RhPd$_{8}$ (I4/mmm), (100) face, 8.2 Å film | r2SCAN | mean nearest-neighbour distance: 2.681 Å | slab thickness d between the centres of the outermost atoms: 6.741 Å | separation of the closest pair of atoms: 2.673 Å
LaCoSb2 (P4/nmm), (100) surface, 10.9 Å film | WC | WF: 3.7 eV
2H β-gallium(II) selenide, substitutional Ni impurity at the Ga site, 1 in 16 | TM | total spin moment per cell: 1 Bohr magnetons | largest on-site spin moment: 0.708 Bohr magnetons
BeCu2Br4 (I-42m), S substituting for Br, 1 in 20 | r2SCAN | substitutional energy: 0.8 eV
BaMoO4 (P21/m), (001) surface, 22.4 Å film | HISS+SOC | theoretical energy band gap: 6.4 eV; vs measured: bulk BaMoO4 (scheelite, I41/a): optical gap = 4.3 eV (powder, solid-state synthesis at 900 C, crystallite size 154 nm, UV-Vis absorption)
PtPd$_{3}$Cu$_{3}$ (R-3), (10-11) face, 11.0 Å film | r2SCAN | D(E) averaged from about 0.2 eV below to about 0.2 eV above E$_{F}$: 0.946 states/eV per atom
Be2C (Fm-3m) | PBEsol | electron effective mass m*: 0.30 mₑ
Co$_{7}$Ge$_{3}$Si (P3m1), substitutional Cu impurity at the Co site (next to 6 Co, 2 Ge and 3 Si), 1 in 21 | PBEsol (remark: doubtful) | total spin moment per cell: 7.619 Bohr magnetons
tetragonal molybdenum digermanide, (100) face, 6.6 Å film | r2SCAN | WF: 4.7 eV
MgZrSe$_{2}$ (P6$_{3}$/mmc) | HSE06 | theoretical minimum direct band gap: 1.278 eV
Sc$_{3}$Ag$_{3}$TeSe$_{5}$ (P31m) | HSE06 | theoretical energy band gap: 1.4 eV
Fe$_{2}$Ga$_{2}$S$_{5}$ (P-3m1), free-standing 2D crystal, 1 layer | r2SCAN+rVV10 (remark: not the ground state) | mean nearest-neighbour distance: 2.321 Å | thickness between the outermost atoms: 11.88 Å | lattice parameter a: 3.621 Å